According to r²SCAN, an O atom (bonded to 2 Ga; 2.62 Å from the defect) at interstitial H (charge +1; as a hydroxyl; nearest metals Zn at 2.5 Å, In at 2.8 Å, In at 2.8 Å, Ga at 3.0 Å and In at 3.1 Å) in amorphous InGaZnO4 (cooled at 270 K/ps) (remark: such values missed their lab check; a learned potential made the glass) has an oxygen-17 quadrupolar coupling C_Q of 4.79 MHz and a quadrupolar asymmetry parameter ηQ of 0.86.